Relaxed structures from a DFT study of the etch step (*N)(*O)2SiF + HF(g) → (*N)(*O)SiF2 + *OH (HF breaking the Si-O back bond, with a neighbouring group of the surface as the proton's relay) on amorphous Si2N2O with 1.7 NH2, 3.4 OH and 3.4 NH per nm²

They can include metastable forms, forms that only their symmetry keeps from distorting, and reference structures, such as a clean host or a free molecule. Many lattices were held, and may come from another functional. Learned potentials proposed many of the starting structures, and made any amorphous part.

A slab (2 F, 23 H, 37 N, 18 O and 35 Si atoms), relaxed in r2SCAN+rVV10 with the first 43 atoms held:
115
Lattice="10.922 0 0 0.0679 10.7905 0 0 0 25" pbc="T T F"
H 0.708 9.594 6
H 10.115 7.177 6.79
N 0.896 10.101 6.853
H 7.609 5.787 6.981
H 4.85 7.588 7.139
H 3.106 3.447 7.18
H 0.412 4.178 7.151
H 6.426 8.573 7.28
H 3.903 5.499 7.486
H 7.761 3.693 7.649
O 9.733 1.228 7.785
H 4.053 0.94 7.923
N 7.094 8.241 7.956
Si 10.594 10.637 7.956
N 2.712 3.195 8.079
Si 4.576 6.609 8.206
Si 7.427 6.565 8.23
Si 10.137 7.73 8.165
N 9.49 9.339 8.226
N 7.232 0.273 8.261
Si 1.631 9.395 8.302
H 3.095 9.39 8.338
N 7.762 3.069 8.437
Si 1.142 3.917 8.402
H 6.286 0.528 8.525
Si 8.35 1.501 8.583
N 0.922 7.84 8.628
Si 3.59 1.934 8.909
Si 7.85 9.495 8.861
N 6.018 6.035 9.082
N 8.939 6.819 9.06
N 0.775 10.541 9.269
N 3.588 7.161 9.469
O 0.424 2.97 9.571
N 1.164 5.246 9.554
Si 1.85 6.815 9.665
O 4.874 2.335 9.835
O 2.588 1.441 10.069
Si 8.107 3.356 10.133
N 8.503 1.684 10.305
N 9.365 4.446 10.44
Si 9.002 6.091 10.548
Si 0.161 4.258 10.594
Si 1.461 0.437 10.605
N 7.648 9.645 10.596
Si 6.161 5.451 10.732
N 6.682 3.816 10.949
Si 7.771 0.521 11.231
Si 3.838 7.15 11.178
O 2.467 10.032 11.247
Si 5.574 2.551 11.297
O 10.353 6.598 11.275
N 2.11 7.25 11.343
N 7.521 6.272 11.433
O 4.775 5.84 11.489
N 0.434 1.034 11.883
N 6.275 1.089 11.935
Si 1.824 8.782 12.05
O 4.433 8.346 12.098
N 0.157 9.109 12.07
N 0.435 4.025 12.312
Si 7.965 9.199 12.303
O 4.692 3.282 12.436
Si 10.447 7.633 12.537
N 8.799 10.721 12.505
Si 10.458 10.605 12.66
Si 0.823 2.419 12.858
N 8.846 7.912 12.929
Si 8.013 6.399 13.083
N 2.443 2.216 13.296
Si 5.908 0.17 13.389
N 6.629 9.346 13.377
Si 4.037 8.953 13.613
Si 3.706 3.292 13.692
Si 10.835 5.094 13.701
N 0.443 6.757 13.672
N 2.361 8.682 13.683
N 4.289 10.674 13.684
N 9.1 5.262 13.851
O 10.876 2.155 14.241
O 3.287 4.757 14.204
O 10.636 10.47 14.303
Si 3.132 1.037 14.363
N 7.068 6.605 14.483
O 6.544 0.969 14.694
Si 1.455 7.674 14.739
Si 6.501 8.234 14.78
N 4.816 8.218 14.914
N 4.221 2.283 15.009
N 0.7 4.556 15.121
Si 0.25 0.883 15.218
H 10.951 9.209 15.348
Si 8.339 5.753 15.382
H 4.307 7.494 15.415
N 1.919 0.591 15.463
Si 2.306 5.01 15.52
H 0.332 3.746 15.595
Si 5.534 1.585 15.781
N 2.398 6.689 15.772
O 0.558 8.529 15.812
H 9.974 7.37 16.12
O 7.279 8.832 16.069
H 2.191 10.671 16.159
H 7.285 3.899 16.251
O 7.939 4.586 16.406
N 9.177 6.817 16.427
H 7.983 8.229 16.409
H 3.248 3.372 16.647
H 9.497 0.89 16.696
O 10.454 0.987 16.656
F 6.328 2.579 16.725
H 2.327 6.974 16.743
F 4.983 0.478 16.767
O 2.81 4.214 16.836
H 9.375 6.423 17.338

A slab (2 F, 23 H, 37 N, 18 O and 35 Si atoms), relaxed in r2SCAN+rVV10 with the first 43 atoms held:
115
Lattice="10.922 0 0 0.0679 10.7905 0 0 0 25" pbc="T T F"
H 0.708 9.594 6
H 10.115 7.177 6.79
N 0.896 10.101 6.853
H 7.609 5.787 6.981
H 4.85 7.588 7.139
H 3.106 3.447 7.18
H 0.412 4.178 7.151
H 6.426 8.573 7.28
H 3.903 5.499 7.486
H 7.761 3.693 7.649
O 9.733 1.228 7.785
H 4.053 0.94 7.923
N 7.094 8.241 7.956
Si 10.594 10.637 7.956
N 2.712 3.195 8.079
Si 4.576 6.609 8.206
Si 7.427 6.565 8.23
Si 10.137 7.73 8.165
N 9.49 9.339 8.226
N 7.232 0.273 8.261
Si 1.631 9.395 8.302
H 3.095 9.39 8.338
N 7.762 3.069 8.437
Si 1.142 3.917 8.402
H 6.286 0.528 8.525
Si 8.35 1.501 8.583
N 0.922 7.84 8.628
Si 3.59 1.934 8.909
Si 7.85 9.495 8.861
N 6.018 6.035 9.082
N 8.939 6.819 9.06
N 0.775 10.541 9.269
N 3.588 7.161 9.469
O 0.424 2.97 9.571
N 1.164 5.246 9.554
Si 1.85 6.815 9.665
O 4.874 2.335 9.835
O 2.588 1.441 10.069
Si 8.107 3.356 10.133
N 8.503 1.684 10.305
N 9.365 4.446 10.44
Si 9.002 6.091 10.548
Si 0.161 4.258 10.594
Si 1.455 0.442 10.61
N 7.676 9.66 10.607
Si 6.162 5.467 10.731
N 6.685 3.828 10.956
Si 3.828 7.177 11.187
Si 7.765 0.536 11.251
Si 5.558 2.573 11.294
O 10.341 6.607 11.284
N 2.098 7.259 11.345
O 2.451 10.038 11.27
N 7.523 6.308 11.391
O 4.797 5.897 11.501
N 0.436 1.043 11.896
N 6.254 1.1 11.947
O 4.37 8.381 12.136
Si 1.805 8.785 12.067
N 0.131 9.114 12.071
O 4.589 3.381 12.303
N 0.43 4.013 12.322
Si 7.958 9.193 12.306
Si 10.427 7.641 12.546
N 8.783 10.734 12.558
Si 10.465 10.616 12.689
Si 0.853 2.415 12.886
Si 8.003 6.407 13.035
N 8.829 7.91 12.966
N 2.475 2.219 13.347
N 6.602 9.283 13.35
Si 5.914 0.142 13.407
Si 3.687 3.374 13.623
Si 10.748 5.078 13.699
N 0.373 6.745 13.69
N 2.303 8.685 13.72
Si 3.98 8.968 13.664
N 8.995 5.161 13.754
N 4.327 10.676 13.773
O 3.195 4.8 14.193
O 10.933 2.133 14.284
N 6.887 6.444 14.307
O 10.71 10.469 14.319
Si 3.284 1.131 14.44
H 7.656 0.931 14.483
O 6.704 0.881 14.661
Si 6.443 8.087 14.686
Si 1.372 7.671 14.775
N 4.422 2.411 14.866
N 4.773 8.192 14.943
O 6.936 3.685 14.997
Si 7.784 5.092 15.039
N 0.587 4.568 15.132
Si 0.367 0.854 15.237
H 4.248 7.447 15.401
N 2.053 0.63 15.514
Si 2.194 5.005 15.51
H 10.748 9.065 15.544
H 0.22 3.766 15.619
Si 5.747 2.909 15.783
N 2.347 6.682 15.786
O 0.502 8.474 15.905
O 7.388 8.503 15.956
H 2.314 10.636 16.129
H 7.309 9.416 16.251
O 10.456 0.893 16.625
N 8.388 5.281 16.598
F 5.2 4.123 16.73
O 2.538 4.118 16.82
H 8.851 6.145 16.847
H 2.162 6.923 16.756
F 6.226 1.937 16.934
H 3.473 4.066 17.062
H 10.901 1.218 17.411
H 7.899 4.882 17.386

A slab (2 F, 23 H, 37 N, 18 O and 35 Si atoms), relaxed in r2SCAN+rVV10 with the first 43 atoms held:
115
Lattice="10.922 0 0 0.0679 10.7905 0 0 0 25" pbc="T T F"
H 0.708 9.594 6
H 10.115 7.177 6.79
N 0.896 10.101 6.853
H 7.608 5.787 6.981
H 4.85 7.588 7.139
H 3.106 3.447 7.18
H 0.412 4.178 7.15
H 6.426 8.573 7.28
H 3.903 5.499 7.486
H 7.761 3.693 7.649
O 9.733 1.228 7.785
H 4.053 0.94 7.923
N 7.094 8.241 7.956
Si 10.594 10.637 7.956
N 2.712 3.195 8.079
Si 4.576 6.609 8.206
Si 7.427 6.565 8.23
Si 10.137 7.73 8.165
N 9.49 9.339 8.226
N 7.232 0.273 8.261
Si 1.631 9.395 8.302
H 3.095 9.39 8.338
N 7.762 3.068 8.436
Si 1.142 3.917 8.402
H 6.286 0.528 8.525
Si 8.35 1.5 8.583
N 0.922 7.84 8.628
Si 3.59 1.934 8.909
Si 7.85 9.495 8.861
N 6.018 6.035 9.082
N 8.939 6.819 9.06
N 0.775 10.541 9.269
N 3.588 7.161 9.469
O 0.424 2.97 9.571
N 1.164 5.246 9.554
Si 1.85 6.815 9.665
O 4.874 2.335 9.835
O 2.588 1.441 10.069
Si 8.107 3.356 10.133
N 8.503 1.684 10.304
N 9.365 4.446 10.44
Si 9.002 6.091 10.548
Si 0.161 4.258 10.594
Si 1.456 0.442 10.609
N 7.676 9.658 10.612
Si 6.159 5.465 10.728
N 6.685 3.827 10.957
Si 7.761 0.536 11.25
Si 3.83 7.181 11.188
Si 5.556 2.57 11.296
O 10.339 6.607 11.286
N 2.099 7.26 11.345
O 2.449 10.038 11.27
N 7.521 6.309 11.379
O 4.795 5.897 11.5
N 0.436 1.044 11.895
N 6.248 1.093 11.94
O 4.374 8.383 12.14
Si 1.804 8.785 12.069
N 0.128 9.114 12.075
O 4.591 3.378 12.31
N 0.434 4.011 12.323
Si 7.956 9.201 12.319
Si 10.422 7.641 12.548
N 8.783 10.741 12.56
Si 10.465 10.618 12.687
Si 0.856 2.411 12.886
Si 7.992 6.405 13.019
N 8.822 7.907 12.968
Si 5.91 0.153 13.418
N 2.475 2.215 13.352
N 6.613 9.298 13.382
Si 3.685 3.373 13.63
Si 10.754 5.079 13.692
N 8.998 5.164 13.74
N 0.375 6.743 13.686
N 2.303 8.688 13.72
Si 3.981 8.971 13.671
N 4.324 10.681 13.783
O 3.178 4.798 14.191
O 10.931 2.139 14.287
N 6.855 6.419 14.27
O 10.717 10.478 14.318
H 7.652 0.949 14.458
Si 3.282 1.134 14.458
O 6.699 0.951 14.634
Si 6.446 8.078 14.696
Si 1.369 7.676 14.773
N 4.421 2.417 14.878
N 4.776 8.19 14.944
O 6.95 3.703 15.031
Si 7.788 5.109 15.014
N 0.562 4.584 15.155
Si 0.367 0.863 15.252
H 4.248 7.452 15.408
N 2.046 0.658 15.535
H 0.285 3.692 15.537
Si 2.187 5.012 15.514
H 10.76 9.09 15.487
Si 5.758 2.9 15.792
N 2.335 6.688 15.788
O 0.467 8.468 15.882
O 7.384 8.491 15.965
H 2.321 10.786 16.275
H 7.831 7.736 16.381
N 8.411 5.508 16.547
H 9.415 5.636 16.615
O 10.555 0.938 16.689
F 5.206 4.111 16.743
H 9.626 0.701 16.757
O 2.537 4.124 16.817
H 2.171 6.936 16.759
F 6.254 1.932 16.938
H 3.472 4.055 17.054
H 8.049 5.065 17.38

A slab (2 F, 23 H, 37 N, 18 O and 35 Si atoms), relaxed in r2SCAN+rVV10 with the first 43 atoms held:
115
Lattice="10.922 0 0 0.0679 10.7905 0 0 0 25" pbc="T T F"
H 0.708 9.594 6
H 10.115 7.177 6.79
N 0.896 10.101 6.853
H 7.609 5.787 6.981
H 4.85 7.588 7.139
H 3.106 3.447 7.18
H 0.412 4.178 7.151
H 6.426 8.573 7.28
H 3.903 5.499 7.486
H 7.761 3.693 7.649
O 9.733 1.228 7.785
H 4.053 0.94 7.923
N 7.094 8.241 7.956
Si 10.594 10.637 7.956
N 2.712 3.195 8.079
Si 4.576 6.609 8.206
Si 7.427 6.565 8.23
Si 10.137 7.73 8.165
N 9.49 9.339 8.226
N 7.232 0.273 8.261
Si 1.631 9.395 8.302
H 3.095 9.39 8.338
N 7.762 3.069 8.437
Si 1.142 3.917 8.402
H 6.286 0.528 8.525
Si 8.35 1.501 8.583
N 0.922 7.84 8.628
Si 3.59 1.934 8.909
Si 7.85 9.495 8.861
N 6.018 6.035 9.082
N 8.939 6.819 9.06
N 0.775 10.541 9.269
N 3.588 7.161 9.469
O 0.424 2.97 9.571
N 1.164 5.246 9.554
Si 1.85 6.815 9.665
O 4.874 2.335 9.835
O 2.588 1.441 10.069
Si 8.107 3.356 10.133
N 8.503 1.684 10.305
N 9.365 4.446 10.44
Si 9.002 6.091 10.548
Si 0.161 4.258 10.594
Si 1.456 0.442 10.607
N 7.66 9.653 10.611
Si 6.165 5.47 10.735
N 6.686 3.829 10.956
Si 3.832 7.18 11.185
Si 7.768 0.534 11.253
Si 5.567 2.563 11.29
O 10.338 6.613 11.281
N 2.1 7.259 11.344
O 2.452 10.037 11.262
N 7.527 6.311 11.404
O 4.797 5.896 11.504
N 0.434 1.041 11.887
N 6.263 1.098 11.956
O 4.383 8.39 12.122
Si 1.804 8.786 12.06
N 0.134 9.114 12.077
O 4.6 3.353 12.311
N 0.435 4.016 12.316
Si 7.968 9.204 12.318
Si 10.438 7.637 12.547
N 8.798 10.727 12.537
Si 10.466 10.619 12.685
Si 0.842 2.416 12.869
Si 8.026 6.418 13.046
N 8.844 7.92 12.984
N 2.457 2.215 13.339
Si 5.927 0.171 13.444
N 6.638 9.32 13.413
Si 3.679 3.363 13.614
Si 3.969 8.978 13.645
Si 10.768 5.065 13.706
N 0.386 6.729 13.682
N 2.296 8.69 13.711
N 9.008 5.154 13.751
N 4.317 10.679 13.755
O 3.194 4.813 14.123
O 10.898 2.159 14.256
N 6.934 6.47 14.342
O 10.716 10.494 14.322
Si 3.253 1.114 14.436
O 6.636 1.029 14.66
Si 6.403 8.085 14.693
O 6.755 3.735 14.774
Si 1.373 7.668 14.767
N 4.369 2.413 14.899
N 4.741 8.147 14.895
Si 7.75 5.015 14.979
N 0.63 4.565 15.143
Si 0.341 0.907 15.24
Si 6.021 2.385 15.302
H 4.193 7.417 15.35
H 10.876 9.187 15.402
N 2.018 0.681 15.533
Si 2.256 5.012 15.481
H 0.294 3.739 15.613
N 2.348 6.685 15.777
O 0.453 8.48 15.847
O 7.066 8.64 16.107
H 8.023 8.738 16.158
H 2.239 0.046 16.295
H 3.346 3.401 16.551
N 8.332 4.965 16.551
O 10.529 1.015 16.676
H 9.571 1.1 16.69
H 5.938 9.825 16.722
O 2.813 4.183 16.756
H 2.26 6.947 16.753
F 6.283 2.365 16.865
H 9.081 5.557 16.876
F 5.279 10.459 16.96
H 7.822 4.523 17.3

A slab (2 F, 23 H, 37 N, 18 O and 35 Si atoms), relaxed in r2SCAN+rVV10 with the first 43 atoms held:
115
Lattice="10.922 0 0 0.0679 10.7905 0 0 0 25" pbc="T T F"
H 0.708 9.594 6
H 10.115 7.177 6.79
N 0.896 10.101 6.853
H 7.609 5.787 6.981
H 4.85 7.588 7.139
H 3.106 3.447 7.18
H 0.412 4.178 7.151
H 6.426 8.573 7.28
H 3.903 5.499 7.486
H 7.761 3.693 7.649
O 9.733 1.228 7.785
H 4.053 0.94 7.923
N 7.094 8.241 7.956
Si 10.594 10.637 7.956
N 2.712 3.195 8.079
Si 4.576 6.609 8.206
Si 7.427 6.565 8.23
Si 10.137 7.73 8.165
N 9.49 9.339 8.226
N 7.232 0.273 8.261
Si 1.631 9.395 8.302
H 3.095 9.39 8.338
N 7.762 3.069 8.437
Si 1.142 3.917 8.402
H 6.286 0.528 8.525
Si 8.35 1.501 8.583
N 0.922 7.84 8.628
Si 3.59 1.934 8.909
Si 7.85 9.495 8.861
N 6.018 6.035 9.082
N 8.939 6.819 9.06
N 0.775 10.541 9.269
N 3.588 7.161 9.469
O 0.424 2.97 9.571
N 1.164 5.246 9.554
Si 1.85 6.815 9.665
O 4.874 2.335 9.835
O 2.588 1.441 10.069
Si 8.107 3.356 10.133
N 8.503 1.684 10.305
N 9.365 4.446 10.44
Si 9.002 6.091 10.548
Si 0.161 4.258 10.594
Si 1.461 0.437 10.609
N 7.66 9.675 10.605
Si 6.169 5.472 10.735
N 6.692 3.835 10.952
Si 3.82 7.163 11.188
Si 7.771 0.554 11.277
Si 5.557 2.588 11.288
O 10.332 6.615 11.288
N 2.09 7.245 11.345
O 2.45 10.016 11.255
N 7.528 6.311 11.416
O 4.806 5.902 11.504
N 0.454 1.042 11.892
N 6.268 1.139 11.999
Si 1.79 8.773 12.057
N 0.125 9.113 12.074
O 4.557 3.409 12.232
O 4.358 8.351 12.159
N 0.428 4.022 12.316
Si 7.978 9.209 12.285
N 8.803 10.727 12.55
Si 10.43 7.639 12.555
Si 10.481 10.626 12.699
Si 0.873 2.427 12.87
N 8.834 7.928 12.982
Si 8.036 6.416 13.061
N 6.593 9.317 13.31
Si 5.846 0.175 13.423
N 2.481 2.248 13.357
Si 3.773 3.342 13.625
Si 10.755 5.05 13.719
N 0.353 6.722 13.7
N 2.263 8.656 13.719
Si 3.914 8.969 13.655
N 4.249 10.646 13.707
N 8.979 5.144 13.783
O 10.9 2.163 14.233
O 3.272 4.791 14.154
O 10.754 10.489 14.324
Si 3.279 1.14 14.433
N 6.943 6.527 14.374
Si 6.362 8.114 14.539
O 6.541 0.743 14.814
N 4.537 2.317 14.765
Si 1.352 7.641 14.787
O 6.651 3.785 14.868
N 4.743 8.201 14.948
Si 7.705 5.011 15.026
N 0.651 4.553 15.143
Si 0.338 0.929 15.243
H 4.23 7.409 15.347
N 2.026 0.716 15.539
Si 6.219 2.285 15.519
Si 2.293 4.979 15.472
H 10.851 9.15 15.483
H 7.139 10.103 15.547
H 0.355 3.689 15.572
N 2.362 6.662 15.771
O 7.265 9.108 15.787
O 0.469 8.454 15.893
F 7.783 2.147 16.224
H 2.231 0.089 16.311
H 9.527 1.368 16.549
O 10.453 1.078 16.63
H 3.504 3.475 16.622
N 8.232 5.162 16.621
H 7.118 8.97 16.734
O 2.814 4.14 16.756
H 9.112 5.622 16.809
H 2.241 6.898 16.751
F 5.589 2.295 17.014
H 8.103 4.359 17.222

A slab (2 F, 23 H, 37 N, 18 O and 35 Si atoms), relaxed in r2SCAN+rVV10 with the first 43 atoms held:
115
Lattice="10.922 0 0 0.0679 10.7905 0 0 0 25" pbc="T T F"
H 0.708 9.594 6
H 10.115 7.177 6.79
N 0.896 10.101 6.853
H 7.609 5.787 6.981
H 4.85 7.588 7.139
H 3.106 3.447 7.18
H 0.412 4.178 7.151
H 6.426 8.573 7.28
H 3.903 5.499 7.486
H 7.761 3.693 7.649
O 9.733 1.228 7.785
H 4.053 0.94 7.923
N 7.094 8.241 7.956
Si 10.594 10.637 7.956
N 2.712 3.195 8.079
Si 4.576 6.609 8.206
Si 7.427 6.565 8.23
Si 10.137 7.73 8.165
N 9.49 9.339 8.226
N 7.232 0.273 8.261
Si 1.631 9.395 8.302
H 3.095 9.39 8.338
N 7.762 3.069 8.437
Si 1.142 3.917 8.402
H 6.286 0.528 8.525
Si 8.35 1.501 8.583
N 0.922 7.84 8.628
Si 3.59 1.934 8.909
Si 7.85 9.495 8.861
N 6.018 6.035 9.082
N 8.939 6.819 9.06
N 0.775 10.541 9.269
N 3.588 7.161 9.469
O 0.424 2.97 9.571
N 1.164 5.246 9.554
Si 1.85 6.815 9.665
O 4.874 2.335 9.835
O 2.588 1.441 10.069
Si 8.107 3.356 10.133
N 8.503 1.684 10.305
N 9.365 4.446 10.44
Si 9.002 6.091 10.548
Si 0.161 4.258 10.594
Si 1.459 0.439 10.609
N 7.651 9.663 10.607
Si 6.16 5.466 10.727
N 6.685 3.83 10.955
Si 3.83 7.178 11.186
Si 7.768 0.541 11.261
Si 5.556 2.577 11.298
O 10.34 6.605 11.285
N 2.1 7.255 11.346
O 2.452 10.032 11.265
N 7.521 6.309 11.383
O 4.797 5.897 11.501
N 0.441 1.04 11.895
N 6.264 1.12 11.976
O 4.377 8.38 12.135
Si 1.808 8.78 12.067
N 0.136 9.109 12.077
O 4.584 3.39 12.301
N 0.435 4.01 12.322
Si 7.961 9.198 12.306
Si 10.427 7.638 12.547
N 8.801 10.717 12.534
Si 10.469 10.613 12.687
Si 0.857 2.409 12.88
Si 7.999 6.407 13.022
N 8.827 7.906 12.964
N 2.478 2.217 13.346
Si 5.921 0.154 13.422
N 6.614 9.298 13.373
Si 3.685 3.375 13.624
Si 10.755 5.075 13.691
N 8.999 5.163 13.742
N 0.377 6.738 13.686
N 2.307 8.68 13.719
Si 3.981 8.971 13.661
N 4.321 10.676 13.757
O 3.18 4.797 14.196
O 0.016 2.143 14.283
N 6.875 6.436 14.29
O 10.728 10.479 14.318
Si 3.287 1.128 14.44
O 6.711 0.907 14.666
Si 6.443 8.086 14.68
Si 1.371 7.671 14.771
N 4.432 2.412 14.861
N 4.776 8.191 14.938
O 6.93 3.725 15.037
Si 7.798 5.111 15.023
Si 0.377 0.869 15.245
N 0.559 4.582 15.157
H 7.079 0.281 15.303
H 4.247 7.451 15.399
N 2.057 0.654 15.524
H 0.285 3.687 15.533
Si 2.184 5.006 15.516
H 10.787 9.113 15.471
Si 5.754 2.901 15.789
N 2.333 6.683 15.792
O 0.465 8.467 15.875
O 7.362 8.595 15.94
H 2.331 10.765 16.249
H 7.86 7.9 16.391
N 8.435 5.483 16.553
H 9.436 5.63 16.616
H 9.625 0.851 16.732
O 10.58 0.949 16.691
O 2.531 4.111 16.815
F 5.192 4.076 16.776
H 2.161 6.931 16.762
F 6.272 1.919 16.923
H 3.465 4.037 17.055
H 8.081 5.033 17.386

A slab (2 F, 23 H, 37 N, 18 O and 35 Si atoms), relaxed in r2SCAN+rVV10 with the first 43 atoms held:
115
Lattice="10.922 0 0 0.0679 10.7905 0 0 0 25" pbc="T T F"
H 0.708 9.594 6
H 10.115 7.177 6.79
N 0.896 10.101 6.853
H 7.609 5.787 6.981
H 4.85 7.588 7.139
H 3.106 3.447 7.18
H 0.412 4.178 7.151
H 6.426 8.573 7.28
H 3.903 5.499 7.486
H 7.761 3.693 7.649
O 9.733 1.228 7.785
H 4.053 0.94 7.923
N 7.094 8.241 7.956
Si 10.594 10.637 7.956
N 2.712 3.195 8.079
Si 4.576 6.609 8.206
Si 7.427 6.565 8.23
Si 10.137 7.73 8.165
N 9.49 9.339 8.226
N 7.232 0.273 8.261
Si 1.631 9.395 8.302
H 3.095 9.39 8.338
N 7.762 3.069 8.437
Si 1.142 3.917 8.402
H 6.286 0.528 8.525
Si 8.35 1.501 8.583
N 0.922 7.84 8.628
Si 3.59 1.934 8.909
Si 7.85 9.495 8.861
N 6.018 6.035 9.082
N 8.939 6.819 9.06
N 0.775 10.541 9.269
N 3.588 7.161 9.469
O 0.424 2.97 9.571
N 1.164 5.246 9.554
Si 1.85 6.815 9.665
O 4.874 2.335 9.835
O 2.588 1.441 10.069
Si 8.107 3.356 10.133
N 8.503 1.684 10.305
N 9.365 4.446 10.44
Si 9.002 6.091 10.548
Si 0.161 4.258 10.594
Si 1.455 0.444 10.606
N 7.656 9.656 10.615
Si 6.162 5.467 10.731
N 6.686 3.828 10.955
Si 3.833 7.184 11.186
Si 7.765 0.536 11.255
Si 5.566 2.563 11.292
O 10.338 6.607 11.287
N 2.101 7.259 11.345
O 2.449 10.038 11.264
N 7.524 6.309 11.391
O 4.797 5.899 11.503
N 0.431 1.045 11.885
N 6.264 1.103 11.964
O 4.385 8.396 12.123
Si 1.798 8.786 12.058
N 0.127 9.112 12.06
O 4.604 3.358 12.314
N 0.428 4.017 12.321
Si 7.963 9.213 12.328
Si 10.427 7.643 12.545
N 8.797 10.733 12.539
Si 10.466 10.617 12.678
Si 0.838 2.415 12.874
Si 8.013 6.415 13.03
N 8.83 7.917 12.975
N 2.456 2.222 13.338
N 6.64 9.335 13.434
Si 5.928 0.184 13.459
Si 3.676 3.372 13.612
Si 3.968 8.989 13.644
Si 10.762 5.076 13.704
N 0.373 6.743 13.69
N 2.294 8.697 13.709
N 8.999 5.16 13.752
N 4.316 10.691 13.761
O 3.183 4.82 14.116
O 10.908 2.147 14.271
N 6.888 6.45 14.294
O 10.731 10.472 14.303
Si 3.25 1.125 14.438
O 6.628 1.047 14.675
Si 6.408 8.076 14.685
Si 1.369 7.681 14.77
N 4.365 2.429 14.902
O 6.779 3.744 14.87
N 4.745 8.168 14.897
Si 7.741 5.055 14.982
Si 0.34 0.873 15.239
N 0.611 4.578 15.152
Si 6.01 2.39 15.339
H 4.197 7.45 15.369
N 2.021 0.684 15.538
H 0.339 3.684 15.534
Si 2.247 5.021 15.476
H 10.789 9.116 15.483
N 2.347 6.691 15.774
O 0.471 8.472 15.881
O 7.214 8.534 16.059
H 2.244 0.044 16.294
H 3.352 3.412 16.529
H 7.672 7.825 16.53
N 8.309 5.268 16.563
H 9.561 0.802 16.682
O 10.512 0.948 16.667
O 2.8 4.178 16.743
H 9.291 5.477 16.691
H 2.235 6.943 16.751
H 6.194 9.672 16.846
F 6.216 2.339 16.908
F 5.572 10.322 17.136
H 7.953 4.699 17.318

A slab (2 F, 23 H, 37 N, 18 O and 35 Si atoms), relaxed in r2SCAN+rVV10 with the first 43 atoms held:
115
Lattice="10.922 0 0 0.0679 10.7905 0 0 0 25" pbc="T T F"
H 0.708 9.594 6
H 10.115 7.177 6.79
N 0.896 10.101 6.853
H 7.609 5.787 6.981
H 4.85 7.588 7.139
H 3.106 3.447 7.18
H 0.412 4.178 7.151
H 6.426 8.573 7.28
H 3.903 5.499 7.486
H 7.761 3.693 7.649
O 9.733 1.228 7.785
H 4.053 0.94 7.923
N 7.094 8.241 7.956
Si 10.594 10.637 7.956
N 2.712 3.195 8.079
Si 4.576 6.609 8.206
Si 7.427 6.565 8.23
Si 10.137 7.73 8.165
N 9.49 9.339 8.226
N 7.232 0.273 8.261
Si 1.631 9.395 8.302
H 3.095 9.39 8.338
N 7.762 3.069 8.437
Si 1.142 3.917 8.402
H 6.286 0.528 8.525
Si 8.35 1.501 8.583
N 0.922 7.84 8.628
Si 3.59 1.934 8.909
Si 7.85 9.495 8.861
N 6.018 6.035 9.082
N 8.939 6.819 9.06
N 0.775 10.541 9.269
N 3.588 7.161 9.469
O 0.424 2.97 9.571
N 1.164 5.246 9.554
Si 1.85 6.815 9.665
O 4.874 2.335 9.835
O 2.588 1.441 10.069
Si 8.107 3.356 10.133
N 8.503 1.684 10.305
N 9.365 4.446 10.44
Si 9.002 6.091 10.548
Si 0.161 4.258 10.594
Si 1.455 0.443 10.607
N 7.655 9.656 10.615
Si 6.161 5.466 10.73
N 6.685 3.828 10.955
Si 3.833 7.184 11.186
Si 7.765 0.536 11.255
Si 5.566 2.563 11.292
O 10.337 6.607 11.288
N 2.101 7.259 11.345
O 2.448 10.037 11.264
N 7.524 6.308 11.389
O 4.797 5.898 11.502
N 0.432 1.045 11.886
N 6.264 1.103 11.965
O 4.386 8.395 12.124
Si 1.798 8.785 12.059
N 0.127 9.112 12.062
O 4.604 3.359 12.314
N 0.427 4.017 12.322
Si 7.963 9.213 12.329
Si 10.426 7.642 12.547
N 8.797 10.733 12.539
Si 10.466 10.617 12.679
Si 0.838 2.415 12.874
Si 8.01 6.414 13.027
N 8.828 7.916 12.975
N 2.456 2.223 13.337
N 6.64 9.335 13.435
Si 5.928 0.184 13.46
Si 3.676 3.372 13.613
Si 3.968 8.989 13.645
Si 10.76 5.076 13.705
N 0.373 6.742 13.69
N 2.294 8.696 13.709
N 8.997 5.161 13.754
N 4.315 10.691 13.76
O 3.182 4.82 14.117
O 10.907 2.147 14.271
N 6.88 6.447 14.285
O 10.73 10.473 14.305
Si 3.25 1.126 14.437
O 6.626 1.046 14.677
Si 6.408 8.073 14.683
Si 1.369 7.681 14.771
N 4.366 2.429 14.902
O 6.783 3.742 14.877
N 4.746 8.173 14.901
Si 7.736 5.059 14.981
Si 0.34 0.875 15.24
N 0.61 4.578 15.153
Si 6.01 2.388 15.342
H 4.197 7.457 15.376
N 2.021 0.687 15.537
H 0.335 3.688 15.541
Si 2.247 5.021 15.477
H 10.788 9.116 15.481
N 2.347 6.691 15.775
O 0.469 8.472 15.88
O 7.226 8.511 16.056
H 2.244 0.049 16.295
H 3.344 3.409 16.537
H 7.667 7.785 16.52
N 8.293 5.297 16.565
H 9.566 0.793 16.693
O 10.515 0.952 16.67
O 2.797 4.18 16.746
H 9.276 5.505 16.694
H 2.233 6.944 16.752
F 6.214 2.336 16.911
H 6.248 9.641 16.861
F 5.641 10.298 17.173
H 7.939 4.73 17.322
